DFT results

rev-vdW-DF2 run on bare (111)-oriented aluminum surface, ordered monolayer of the thiol C11H22S (R-SH → RS* + ½ H2, R = undec-10-enyl), 4.15 molecules per nm², 2 per cell (remark: not checked against measurements) finished: WF of the uncoated surface = 4.23 eV